Relaxed structures from a DFT study of interstitial O near the interface of amorphous Al2O3 on amorphous InGa3Zn2O8

They can include metastable forms and reference structures, such as a clean host or a free molecule. Learned potentials proposed many of the starting structures, and made any amorphous part.

A periodic cell (Al52Ga30In10O159Zn20, charge +2), relaxed in r2SCAN:
271
Lattice="11 0 0 0 11 0 0 0 25.3497" pbc="T T T"
Ga 8.348 3.873 0.23
O 7.862 9.364 0.223
O 0.277 9.887 0.277
In 2.494 3.883 0.432
Zn 7.566 0.318 0.7
Zn 3.598 0.667 0.683
O 5.574 7.16 0.678
Ga 9.579 9.068 0.935
Ga 5.522 5.204 0.958
Ga 3.408 7.309 1.011
O 5.78 3.184 1.206
O 3.665 5.441 1.182
O 8.92 5.438 1.183
O 1.497 7.705 1.208
In 10.966 6.166 1.265
O 8.968 2.82 1.633
O 2.989 2.281 1.674
Zn 10.914 2.845 1.715
O 3.293 10.086 1.72
O 0.37 0.967 1.751
Zn 1.443 9.69 1.891
O 8.982 10.538 2.117
O 6.26 0.333 2.156
O 0.765 4.446 2.346
O 9.851 7.769 2.35
Ga 6.029 2.072 2.608
O 6.006 5.498 2.785
Zn 8.294 6.386 2.809
O 3.929 7.805 2.772
O 7.232 7.988 3.042
Ga 10.298 0.339 3.135
Zn 8.65 3.704 3.281
Ga 5.612 7.265 3.325
Ga 2.819 1.997 3.45
Ga 3.855 9.854 3.44
In 7.273 9.997 3.436
O 0.377 9.796 3.594
O 7.272 2.428 3.932
O 4.645 2.516 3.862
Zn 4.768 4.543 3.868
O 0.958 6.696 3.88
Ga 10.716 8.043 3.972
O 2.863 0.332 4.12
Ga 1.267 4.804 4.093
O 10.043 1.808 4.248
Zn 2.797 7.128 4.306
O 8.688 5.234 4.363
O 5.417 9.774 4.399
O 1.763 2.941 4.583
O 3.131 5.204 4.703
O 8.645 10.644 4.892
O 2.95 8.899 5.033
Zn 1.601 10.335 5.104
Ga 8.345 1.497 5.16
O 5.161 7.23 5.151
Ga 5.507 2.445 5.554
O 5.891 4.258 5.589
O 10.073 7.96 5.673
Zn 10.766 2.855 5.812
O 0.542 4.683 5.851
Ga 4.613 8.851 5.97
O 6.696 1.17 6.139
In 7.796 4.9 6.307
Zn 4.785 5.834 6.338
O 8.831 2.838 6.421
In 2.469 3.826 6.528
Zn 10.734 6.272 6.646
In 9.099 9.529 6.643
O 0.59 10.296 6.681
O 4.08 2.416 6.752
O 4.531 10.437 7.001
O 7.074 9.14 7.188
Ga 6.315 10.795 7.345
O 1.014 2.416 7.414
O 1.3 7.038 7.534
O 9.183 5.712 7.582
O 6.29 6.066 7.573
Zn 1.599 0.562 7.727
O 3.674 5.085 7.739
Ga 0.868 8.758 7.744
O 4.206 8.036 7.78
O 8.888 0.214 7.965
In 8.064 2.121 8.339
Ga 4.492 1.891 8.462
O 10.128 8.931 8.502
O 7.081 3.939 8.583
O 6.152 1.099 8.712
Zn 2.905 6.726 8.657
Ga 3.872 9.77 8.693
Ga 5.415 4.806 8.849
In 6.188 7.816 8.765
O 3.18 0.725 8.922
O 2.039 9.513 8.904
Ga 0.394 2.683 9.167
Zn 8.834 4.999 9.341
O 9.649 3.095 9.412
Ga 9.656 10.768 9.639
O 0.254 0.831 9.698
O 4.546 3.275 9.67
O 5.478 9.641 9.665
O 1.632 3.895 9.825
O 7.864 7.298 9.895
Ga 9.61 7.845 9.907
O 4.98 6.25 9.953
O 10.23 6.19 10.27
Zn 1.908 0.042 10.367
O 8.258 0.788 10.495
Zn 6.329 0.173 10.559
O 2.338 6.914 10.691
Ga 3.122 3.303 10.824
O 9.879 9.402 10.99
O 7.983 4.153 11.131
In 0.866 5.382 11.172
O 3.003 9.817 11.325
O 2.443 1.742 11.549
In 9.199 2.317 11.573
Ga 4.238 6.459 11.66
Zn 7.59 6.721 11.699
O 5.324 1.071 11.991
O 10.821 3.569 11.962
O 3.47 4.684 12.021
Ga 2.168 8.357 11.958
O 8.171 4.95 12.291
O 5.857 7.192 12.349
Zn 3.728 0.16 12.518
O 10.337 1.003 12.868
Ga 1.121 1.498 12.86
Ga 9.83 9.154 12.856
O 8.37 8.011 12.998
O 0.589 8.32 12.996
O 3.373 7.469 13.058
Ga 6.178 1.908 13.349
O 0.668 5.617 13.278
O 2.023 0.032 13.526
O 8.042 2.221 13.494
O 6.005 3.737 13.598
Ga 6.605 8.405 13.569
Al 0.016 4.046 13.662
Zn 4.132 4.231 13.747
O 6.466 10.195 13.787
Al 7.805 4.104 13.906
O 1.248 2.85 14.058
Al 0.713 7.042 14.267
O 9.724 10.036 14.477
Ga 9.49 0.936 14.634
O 9.527 4.066 14.604
O 7.487 5.639 14.818
Al 3.709 7.523 14.862
O 4.212 5.747 15.037
O 5.519 1.47 15.09
O 5.782 7.675 15.123
O 3.405 9.323 15.123
Al 2.049 10.485 15.177
O 2.066 6.81 15.324
O 10.334 7.288 15.302
Al 6.446 10.951 15.346
O 3.286 3.471 15.479
Al 5.875 5.855 15.658
Al 8.776 6.529 15.742
Al 1.468 2.537 15.842
O 8.063 0.46 15.888
O 10.557 1.929 15.907
Al 2.544 5.148 15.894
O 2.319 0.988 16.043
Al 9.999 8.996 15.962
O 0.848 4.294 16.123
O 8.313 8.252 16.123
O 0.721 9.665 16.06
Al 4.792 2.764 16.164
Al 9.892 3.622 16.408
O 5.847 4.175 16.478
O 5.776 9.864 16.54
Al 6.646 8.275 16.751
Al 4.118 9.386 16.758
O 8.161 2.923 16.944
O 9.05 5.228 16.948
O 4.103 7.673 17.028
O 6.742 6.422 17.196
Al 7.373 4.461 17.365
Al 8.057 1.266 17.48
O 2.699 5.321 17.638
O 4.385 1.986 17.654
O 2.961 10.231 17.66
O 1.62 2.551 17.813
Al 1.21 9.643 17.795
Al 2.763 1.06 17.925
O 10.27 9.127 18.117
O 10.382 3.485 18.237
Al 2.946 6.995 18.163
O 6.626 0.666 18.327
Al 1.254 4.353 18.256
O 1.487 7.979 18.264
O 9.442 0.831 18.491
O 6.939 8.587 18.48
O 0.972 0.218 18.613
Al 0.007 1.823 18.572
O 0.202 5.758 18.609
Al 7.333 6.877 18.944
Al 9.541 5.072 18.978
Al 10.832 7.463 18.954
O 7.591 4.812 19.091
O 9.081 6.894 19.122
Al 5.22 1.604 19.204
Al 6.47 10.119 19.38
Al 9.538 10.261 19.354
O 3.493 0.973 19.668
O 4.83 9.375 19.687
O 3.556 6.828 19.791
O 1.945 4.263 20.046
O 6.045 2.944 20.134
O 6.052 6.477 20.109
O 0.538 1.899 20.289
O 8.04 10.096 20.25
Al 1.066 0.154 20.497
Al 6.233 4.727 20.525
O 5.8 0.493 20.619
O 2.211 9.759 20.606
O 9.857 4.707 20.698
O 0.27 7.498 20.691
Al 4.974 7.839 20.654
Al 3.882 10.524 20.682
Al 3.018 5.491 20.783
O 10.528 10.302 20.786
Al 1.393 3.053 21.239
O 4.442 4.623 21.393
Al 6.648 1.845 21.484
Al 0.118 5.804 21.564
Al 1.825 8.182 21.555
O 6.329 8.596 21.652
O 1.879 6.277 21.889
O 3.677 8.194 21.916
Al 7.702 9.594 21.919
O 8.329 2.353 21.975
O 7.261 4.889 22.035
O 2.764 2.453 22.25
Al 8.932 4.201 22.154
O 1.094 0.39 22.293
O 0.523 4.017 22.406
O 4.006 10.942 22.49
Al 10.709 10.179 22.615
Al 4.2 3.405 22.667
O 9.181 9.059 22.739
O 5.697 2.474 22.847
O 9.859 6.041 22.787
O 7.188 0.111 22.866
O 0.895 8.818 23.049
Al 2.566 0.832 23.054
O 5.077 6.398 23.421
Al 8.527 1.372 23.47
Al 6.658 5.763 23.457
Al 4.28 7.924 23.52
Al 5.46 10.818 23.538
Al 9.316 7.476 23.569
O 10.023 0.482 23.885
O 9.318 3.763 23.943
Al 0.083 3.975 24.081
O 7.646 7.111 24.054
O 5.459 9.149 24.152
O 4.093 3.508 24.428
O 2.157 0.56 24.708
O 2.943 8.001 24.654
Al 5.747 2.608 24.768
O 6.683 4.573 24.826
Al 1.115 8.376 24.798
O 5.167 0.879 24.907
O 7.583 1.931 24.876
O 0.959 5.176 25.011
O 10.327 7.69 25.013
O 0.554 2.603 25.094
Al 6.65 8.197 25.081
Al 0.447 0.751 25.236

A periodic cell (Al52Ga30In10O159Zn20, charge +2), relaxed in r2SCAN:
271
Lattice="11 0 0 0 11 0 0 0 25.3497" pbc="T T T"
Ga 8.347 3.874 0.229
O 7.861 9.365 0.222
O 0.277 9.887 0.276
In 2.494 3.884 0.431
Zn 7.565 0.318 0.698
Zn 3.597 0.667 0.682
O 5.573 7.16 0.676
Ga 9.578 9.068 0.934
Ga 5.522 5.205 0.957
Ga 3.407 7.309 1.01
O 5.78 3.185 1.205
O 3.665 5.442 1.181
O 8.919 5.439 1.182
O 1.496 7.706 1.207
In 10.965 6.167 1.265
O 8.969 2.821 1.632
O 0.369 0.967 1.75
O 2.988 2.282 1.673
Zn 10.914 2.845 1.715
O 3.293 10.086 1.719
Zn 1.442 9.691 1.89
O 8.982 10.538 2.116
O 6.26 0.334 2.155
O 0.763 4.446 2.346
O 9.851 7.769 2.349
Ga 6.029 2.073 2.607
O 6.006 5.499 2.784
Zn 8.293 6.387 2.809
O 3.928 7.806 2.771
O 7.232 7.989 3.042
Ga 10.298 0.339 3.134
Zn 8.651 3.704 3.28
Ga 5.612 7.266 3.324
Ga 2.819 1.998 3.449
Ga 3.854 9.855 3.439
In 7.272 9.998 3.435
O 0.377 9.796 3.592
O 7.272 2.429 3.93
O 4.645 2.517 3.86
Zn 4.768 4.543 3.866
O 0.958 6.697 3.88
Ga 10.716 8.043 3.971
O 2.863 0.333 4.119
Ga 1.266 4.805 4.092
O 10.043 1.81 4.245
Zn 2.797 7.129 4.306
O 8.688 5.234 4.363
O 5.416 9.775 4.398
O 1.763 2.941 4.582
O 3.131 5.205 4.702
O 8.646 10.645 4.89
O 2.949 8.9 5.032
O 5.16 7.231 5.149
Zn 1.6 10.337 5.103
Ga 8.346 1.498 5.159
Ga 5.508 2.446 5.553
O 5.892 4.259 5.587
O 10.072 7.96 5.672
Zn 10.767 2.854 5.811
O 0.543 4.683 5.85
Ga 4.612 8.852 5.969
O 6.697 1.17 6.137
In 7.797 4.901 6.307
Zn 4.786 5.835 6.336
O 8.832 2.838 6.42
In 2.47 3.826 6.527
Zn 10.735 6.272 6.644
In 9.101 9.531 6.642
O 0.586 10.296 6.678
O 4.081 2.417 6.751
O 4.532 10.438 7
O 7.075 9.141 7.186
Ga 6.316 10.796 7.343
O 1.015 2.415 7.413
O 1.301 7.039 7.533
O 9.183 5.713 7.582
O 6.29 6.067 7.572
Zn 1.598 0.56 7.727
O 3.674 5.086 7.737
Ga 0.867 8.758 7.741
O 4.206 8.038 7.779
O 8.889 0.214 7.964
In 8.065 2.122 8.338
Ga 4.494 1.892 8.461
O 10.128 8.931 8.501
O 7.081 3.941 8.58
O 6.153 1.1 8.71
Zn 2.906 6.727 8.655
Ga 3.873 9.772 8.692
Ga 5.415 4.808 8.848
In 6.188 7.817 8.763
O 3.182 0.727 8.922
O 2.038 9.519 8.898
Ga 0.395 2.684 9.165
Zn 8.834 5 9.34
O 9.649 3.096 9.411
Ga 9.656 10.768 9.638
O 0.255 0.831 9.697
O 4.547 3.276 9.669
O 5.479 9.642 9.664
O 1.632 3.895 9.824
O 7.864 7.298 9.893
Ga 9.611 7.845 9.905
O 4.981 6.251 9.951
O 10.23 6.191 10.27
Zn 1.909 0.045 10.366
O 8.259 0.788 10.494
Zn 6.329 0.174 10.558
O 2.338 6.916 10.689
Ga 3.122 3.303 10.822
O 9.879 9.402 10.989
O 7.984 4.154 11.13
In 0.867 5.383 11.171
O 3.002 9.818 11.323
O 2.443 1.743 11.548
In 9.2 2.317 11.572
Ga 4.238 6.46 11.658
Zn 7.589 6.723 11.697
O 5.324 1.073 11.989
O 10.819 3.571 11.961
O 3.469 4.685 12.019
Ga 2.168 8.358 11.957
O 8.171 4.951 12.288
O 5.856 7.193 12.347
Zn 3.729 0.16 12.515
O 10.337 1.004 12.867
Ga 1.122 1.498 12.859
Ga 9.83 9.154 12.855
O 8.37 8.012 12.997
O 0.589 8.321 12.995
O 3.373 7.471 13.056
Ga 6.178 1.91 13.346
O 0.669 5.618 13.278
O 2.024 0.032 13.524
O 8.042 2.223 13.492
O 6.005 3.739 13.597
Ga 6.604 8.405 13.567
Al 0.017 4.047 13.661
Zn 4.131 4.233 13.745
O 6.466 10.196 13.785
Al 7.805 4.106 13.904
O 1.248 2.851 14.057
Al 0.713 7.043 14.267
O 9.725 10.036 14.476
Ga 9.491 0.937 14.633
O 9.527 4.067 14.603
O 7.488 5.64 14.816
Al 3.709 7.524 14.86
O 4.212 5.748 15.036
O 5.519 1.472 15.088
O 5.782 7.676 15.121
O 3.405 9.323 15.121
Al 2.049 10.486 15.176
O 2.066 6.811 15.323
O 10.334 7.289 15.302
Al 6.446 10.953 15.344
O 3.286 3.473 15.478
Al 5.876 5.856 15.657
Al 8.776 6.53 15.742
Al 1.469 2.539 15.84
O 8.063 0.461 15.886
O 10.557 1.929 15.906
Al 2.544 5.149 15.893
O 2.32 0.989 16.041
Al 9.999 8.997 15.962
O 0.848 4.295 16.121
O 8.313 8.254 16.122
O 0.721 9.666 16.058
Al 4.792 2.764 16.163
Al 9.893 3.623 16.407
O 5.847 4.176 16.477
O 5.777 9.865 16.538
Al 6.646 8.276 16.75
Al 4.118 9.387 16.757
O 8.162 2.923 16.943
O 9.05 5.228 16.947
O 4.104 7.674 17.028
O 6.742 6.423 17.194
Al 7.373 4.462 17.364
Al 8.057 1.266 17.479
O 2.698 5.322 17.637
O 4.385 1.987 17.652
O 2.961 10.232 17.659
O 1.62 2.552 17.811
Al 1.211 9.644 17.793
Al 2.764 1.061 17.924
O 10.27 9.128 18.115
O 10.383 3.486 18.236
Al 2.946 6.996 18.162
O 6.626 0.666 18.326
Al 1.254 4.354 18.256
O 1.487 7.979 18.262
O 9.442 0.832 18.49
O 6.939 8.588 18.478
O 0.972 0.219 18.611
Al 0.007 1.824 18.57
O 0.202 5.758 18.608
Al 7.333 6.878 18.943
Al 9.542 5.074 18.977
Al 10.832 7.464 18.953
O 7.59 4.813 19.09
O 9.081 6.896 19.121
Al 5.22 1.605 19.203
Al 6.47 10.12 19.378
Al 9.538 10.262 19.352
O 3.493 0.973 19.666
O 4.83 9.376 19.686
O 3.556 6.828 19.79
O 1.944 4.264 20.045
O 6.045 2.945 20.132
O 6.052 6.478 20.108
O 8.04 10.096 20.249
O 0.538 1.9 20.287
Al 1.065 0.155 20.496
Al 6.232 4.728 20.523
O 5.8 0.494 20.617
O 2.21 9.76 20.605
O 9.857 4.708 20.696
O 0.27 7.499 20.69
Al 4.974 7.84 20.653
Al 3.881 10.524 20.681
Al 3.018 5.492 20.783
O 10.527 10.302 20.784
Al 1.392 3.054 21.238
O 4.442 4.623 21.392
Al 6.648 1.846 21.483
Al 0.117 5.805 21.563
Al 1.825 8.182 21.554
O 6.329 8.597 21.651
O 1.879 6.278 21.889
O 3.677 8.195 21.915
Al 7.702 9.594 21.918
O 8.329 2.354 21.974
O 7.261 4.89 22.034
O 2.764 2.454 22.248
Al 8.932 4.202 22.153
O 1.093 0.39 22.292
O 0.522 4.017 22.405
O 4.006 10.943 22.489
Al 10.708 10.179 22.614
Al 4.2 3.406 22.666
O 9.181 9.06 22.738
O 5.696 2.475 22.846
O 9.858 6.042 22.785
O 7.187 0.111 22.866
O 0.895 8.818 23.047
Al 2.565 0.832 23.052
O 5.077 6.399 23.419
Al 8.527 1.373 23.469
Al 6.657 5.764 23.455
Al 4.279 7.924 23.519
Al 5.46 10.818 23.537
Al 9.316 7.477 23.567
O 10.023 0.483 23.884
O 9.317 3.764 23.942
Al 0.083 3.975 24.08
O 7.645 7.112 24.052
O 5.458 9.15 24.151
O 4.093 3.508 24.427
O 2.156 0.56 24.706
O 2.942 8.001 24.652
Al 5.747 2.609 24.767
O 6.682 4.573 24.824
Al 1.115 8.377 24.796
O 5.167 0.879 24.906
O 7.583 1.932 24.875
O 0.959 5.177 25.01
O 10.326 7.69 25.012
O 0.554 2.603 25.093
Al 6.649 8.197 25.079
Al 0.446 0.751 25.235

A periodic cell (Al52Ga30In10O159Zn20, charge -1, net moment 1 μB), relaxed in r2SCAN:
271
Lattice="11 0 0 0 11 0 0 0 25.3497" pbc="T T T"
Ga 8.371 3.894 0.235
O 7.875 9.362 0.243
O 0.294 9.899 0.287
In 2.518 3.89 0.437
Zn 7.588 0.327 0.699
Zn 3.614 0.665 0.679
O 5.633 7.185 0.775
Ga 9.598 9.072 0.939
Ga 5.544 5.218 0.964
Ga 3.428 7.331 1.014
O 5.786 3.17 1.208
O 8.959 5.449 1.167
O 3.688 5.462 1.154
In 10.989 6.173 1.25
O 1.51 7.717 1.202
O 8.986 2.805 1.614
O 2.996 2.279 1.679
Zn 10.932 2.857 1.702
O 3.307 10.084 1.719
O 0.37 0.974 1.776
Zn 1.452 9.71 1.907
O 6.286 0.331 2.149
O 9.011 10.545 2.133
O 0.798 4.451 2.33
O 9.885 7.777 2.342
Ga 6.047 2.068 2.619
O 6.017 5.47 2.8
Zn 8.32 6.363 2.792
O 3.934 7.802 2.783
O 7.285 7.964 3.114
Ga 10.305 0.36 3.186
Zn 8.707 3.619 3.304
Ga 5.637 7.258 3.294
Ga 3.867 9.828 3.445
In 7.309 9.991 3.432
Ga 2.834 1.994 3.462
O 0.403 9.813 3.617
O 7.3 2.384 3.939
O 4.664 2.498 3.876
Zn 4.806 4.538 3.933
O 1 6.707 3.881
Ga 10.752 8.046 3.964
O 2.878 0.317 4.113
Ga 1.298 4.794 4.083
O 10.018 1.838 4.31
O 8.723 5.191 4.324
Zn 2.844 7.12 4.372
O 5.454 9.754 4.359
O 1.772 2.93 4.586
O 3.133 5.187 4.684
O 8.679 10.639 4.908
O 5.192 7.185 5.136
O 3.022 8.902 5.058
Zn 1.656 10.31 5.147
Ga 8.312 1.476 5.241
Ga 5.479 2.387 5.593
O 5.916 4.198 5.628
O 10.068 7.949 5.641
O 0.534 4.688 5.818
Zn 10.706 2.905 5.902
Ga 4.747 8.847 5.967
O 6.669 1.115 6.159
In 7.817 4.945 6.238
Zn 4.816 5.836 6.405
O 8.768 2.826 6.524
In 2.44 3.847 6.568
Zn 10.767 6.285 6.638
In 9.057 9.455 6.646
O 0.599 10.285 6.697
O 4.038 2.407 6.759
O 4.624 10.437 6.988
O 7.023 9.039 7.096
O 0.959 2.495 7.478
O 9.203 5.696 7.51
O 1.331 7.055 7.499
Ga 6.415 10.765 7.489
O 6.33 5.927 7.639
Zn 1.486 0.634 7.738
O 3.651 5.082 7.742
O 4.259 8.013 7.749
Ga 0.867 8.758 7.786
O 8.605 0.126 8.001
Ga 4.424 1.881 8.476
In 8.031 2.202 8.498
O 10.108 8.93 8.507
Ga 3.895 9.76 8.62
Zn 2.923 6.728 8.685
O 6.109 1.159 8.764
In 6.212 7.735 8.758
O 3.142 0.66 8.859
Ga 5.447 4.767 8.967
O 2.088 9.407 8.953
O 7.146 3.974 9.156
Ga 0.423 2.713 9.324
Zn 8.859 5.113 9.316
O 0.182 0.767 9.498
O 9.662 3.178 9.533
O 5.574 9.658 9.54
Ga 9.567 10.81 9.649
O 4.482 3.249 9.7
O 1.687 3.943 9.836
O 4.888 6.265 9.931
O 7.885 7.237 9.912
Ga 9.607 7.863 9.961
O 10.313 6.23 10.27
Zn 1.832 10.953 10.302
O 8.256 0.932 10.485
Zn 6.389 0.131 10.569
O 2.321 7.038 10.698
Ga 3.139 3.219 10.988
O 9.827 9.456 10.999
In 0.966 5.411 11.213
O 2.024 1.704 11.281
O 2.996 9.917 11.399
In 9.021 2.606 11.633
Zn 7.689 6.376 11.701
Ga 4.208 6.474 11.673
O 10.932 3.5 11.98
O 3.209 4.839 11.989
Ga 2.181 8.431 12.001
O 8.259 4.611 12.081
O 5.558 0.509 12.273
O 5.927 7.005 12.297
Zn 3.554 0.416 12.529
O 4.123 2.425 12.582
Ga 0.918 1.62 12.773
O 10.122 1.163 12.943
O 8.4 7.906 12.898
Ga 9.795 9.111 12.862
O 3.426 7.548 13.049
O 0.574 8.338 13.031
Ga 5.853 2.196 13.296
O 7.689 2.35 13.315
O 0.555 5.655 13.318
O 1.818 0.14 13.502
Ga 6.641 8.25 13.485
Zn 3.753 4.063 13.695
Al 10.996 4.052 13.679
Al 7.838 4.173 13.75
O 6.602 10.069 13.724
O 5.907 4.136 13.826
O 1.272 2.883 14.065
Al 0.626 7.066 14.327
O 9.737 10.014 14.47
O 9.502 3.877 14.579
Ga 9.567 0.892 14.713
O 7.618 5.683 14.746
Al 3.692 7.518 14.855
O 4.058 5.707 14.956
O 5.736 7.537 15.011
O 5.495 1.515 15.066
Al 5.836 5.524 15.109
O 3.326 9.354 15.077
Al 1.97 10.527 15.119
Al 6.46 10.991 15.214
O 2.015 6.867 15.34
O 10.271 7.3 15.402
O 3.233 3.46 15.58
O 8.056 0.515 15.833
Al 1.504 2.554 15.854
Al 2.51 5.186 15.902
Al 8.654 6.593 15.898
O 2.329 0.98 16.045
O 10.601 1.892 15.992
Al 9.956 9.008 15.993
O 0.832 4.305 16.13
O 8.232 8.365 16.077
O 0.684 9.707 16.064
Al 4.785 2.782 16.182
Al 9.868 3.601 16.405
O 5.753 9.863 16.37
O 5.816 4.218 16.463
Al 6.529 8.206 16.665
Al 4.091 9.455 16.677
O 9.09 5.195 16.942
O 8.124 2.941 16.97
O 4.134 7.735 16.99
O 6.948 6.437 17.136
Al 7.347 4.534 17.324
Al 8.026 1.278 17.462
O 2.689 5.365 17.639
O 4.394 1.995 17.672
O 2.976 10.242 17.681
O 1.636 2.56 17.82
Al 1.219 9.658 17.778
Al 2.772 1.068 17.927
Al 2.978 7.037 18.145
O 10.263 9.137 18.107
O 10.386 3.481 18.239
O 1.499 7.997 18.244
O 6.603 0.64 18.294
Al 1.246 4.373 18.252
O 6.85 8.598 18.403
O 9.418 0.83 18.472
Al 0.004 1.824 18.537
O 0.965 0.222 18.608
O 0.201 5.767 18.604
Al 9.537 5.085 18.942
Al 7.345 6.922 18.893
Al 10.846 7.468 18.955
O 7.591 4.816 19.075
O 9.084 6.921 19.087
Al 5.229 1.602 19.214
Al 6.457 10.108 19.35
Al 9.531 10.265 19.342
O 3.501 0.973 19.683
O 4.825 9.395 19.706
O 3.561 6.851 19.783
O 1.957 4.271 20.04
O 6.051 2.964 20.123
O 6.067 6.5 20.069
O 8.03 10.041 20.214
O 0.541 1.909 20.268
Al 1.052 0.17 20.491
Al 6.265 4.756 20.491
O 5.847 0.519 20.617
O 2.185 9.767 20.605
O 9.859 4.74 20.676
O 0.271 7.54 20.681
Al 4.999 7.86 20.661
Al 3.852 10.506 20.684
Al 3.02 5.512 20.781
O 10.5 10.352 20.788
Al 1.391 3.066 21.221
O 4.455 4.645 21.381
Al 6.659 1.885 21.47
Al 0.123 5.858 21.514
Al 1.82 8.163 21.539
O 6.325 8.569 21.695
O 1.883 6.259 21.907
O 3.673 8.208 21.911
Al 7.691 9.565 21.895
O 8.341 2.36 21.982
O 7.276 4.906 22.03
O 2.769 2.474 22.247
Al 8.97 4.242 22.152
O 1.097 0.406 22.292
O 0.485 3.984 22.393
O 4.011 10.953 22.485
Al 10.711 10.18 22.603
Al 4.211 3.432 22.655
O 9.184 9.059 22.728
O 5.71 2.499 22.842
O 9.875 6.054 22.771
O 7.202 0.085 22.874
Al 2.572 0.85 23.047
O 0.905 8.833 23.049
Al 8.52 1.347 23.456
Al 6.656 5.771 23.456
O 5.08 6.389 23.488
Al 4.296 7.914 23.502
Al 5.47 10.797 23.53
Al 9.324 7.48 23.562
O 10.026 0.476 23.89
O 9.325 3.797 23.952
Al 0.093 3.973 24.072
O 7.66 7.108 24.069
O 5.448 9.15 24.193
O 4.1 3.5 24.424
O 2.163 0.572 24.706
O 2.961 8.014 24.653
Al 5.759 2.608 24.763
O 6.698 4.574 24.837
Al 1.136 8.39 24.791
O 5.172 0.879 24.888
O 7.592 1.924 24.864
O 0.981 5.167 25.002
O 10.345 7.704 25.003
O 0.552 2.599 25.095
Al 6.654 8.193 25.092
Al 0.452 0.754 25.242
